DFT results

- W2Nb2Se7Te (#1), As on the Se site (site 3 of 7), 1 in 14: optB88-vdW DOS near E_F (about ±0.4 eV) 0.527 states/eV per atom
- SbSe2 (#12), two-dimensional structure, 4 layers: rVV10 ionization potential (IP) 4.96 eV
- Sc2SbS (R3m): PET-OMAD-S (machine-learned potential) compression modulus 83 GPa
- Pb6S2Se3Te (#156): PBEsol computed widest band gap in the vicinity of the Fermi level 0.251 eV, computed HOMO-LUMO energy gap ΔE_HL 0.251 eV
- AlTlAgCuS4 (#82): r2SCAN+D3(BJ) (remark: doubtful: it includes the strain energy of another functional's geometry) formation energy per atom -0.64 eV atom⁻¹
- CaC2N2S2 (#15), Y on the Ca site, 12.5% Y: r2SCAN computed widest band gap in the vicinity of the Fermi level 3.286 eV, computed HOMO-LUMO energy gap ΔE_HL 0.223 eV
- CuNiSr2As2 (#187), neutral interstitial C, 24-atom cell: SG4 (remark: doubtful) DOS near E_F (about ±0.4 eV) 0.361 states/eV per atom
- LiNbO3-type TiMgO3 (#161), Ni on the Ti site, 1 in 8: HSE06 unit-cell parameter a 5.041 Å, c lattice constant 13.59 Å, doped-site bond distance d_avg, averaged over the 3 nearest neighbours 1.864 Å, relative change in mean atomic volume -1.509 %
- ilmenite-type SnTiO3 (R-3), sheet, 1 layer: GW (G₀W₀@PBEsol) computed minimum vertical band gap 5.100 eV
- IrCaP (#198): PBEsol formation energy per atom -1.00 eV atom⁻¹
- LaIr4Ge6, (001) film, about 9 Å thick (on the ordered crystal's own axes): rev-vdW-DF2 E_vac − E_F 4.71 eV
- GaMnVC (#164), neutral interstitial N, 32-atom cell: HSE12 (remark: doubtful) total spin magnetic moment of the cell 25.24 μB
- InLa5Te4 (#87), Se on the Te site, 1 in 16: r2SCAN energy of substitution -0.63 eV
- TiAl2SrO6 (#15), (001) slab, 8.3 Å film: PBEsol ionization potential (IP) 5.94 eV
- Hf2FePdCu2Al2 (Pmm2), Au substituting for Pd, 1 in 4: r2SCAN energy of substitution 0.52 eV
- Al6Cu3Ni2Co (#65): r2SCAN+rVV10 DOS near E_F (about ±0.4 eV) 0.268 states/eV per atom, spin polarisation in the vicinity of the Fermi level -11.28 %, maximum local spin moment 0.935 μB